Simulation summary

| Formula | Case | Theory | Remark | Result |
|---|---|---|---|---|
| H/Si(001)-(2×1) (fully covered apart from the reacting sites) | band of the twist of BH2 bonded to Ge and Si (mixed with the wag of H bonded to B and Si; one mode per cell) at the reacting site after the step B2H6(g) → BH3* + BH3(g) (at the two atoms of one dimer (bare Si and bare Ge)), 2.4 nm² surface cell | r2SCAN+rVV10 | the product may have lower forms | ω_harm 943 cm-1; vibrational wavenumber in the harmonic approximation with hydrogen exchanged for deuterium 679 cm-1 |
| low quartz (SiO2) | H at an interstitial site complexed with a Zr atom occupying a Si lattice site, charge -1, C1 symmetry, local vibrational mode: the 3rd highest of 4, in a phonon gap | r2SCAN | its lab check passed, but had no case like this | harmonic vibrational wavenumber 989 cm-1; harmonic mode frequency ω (72-site supercell, Brillouin zone sampled at one point) 993 cm-1 |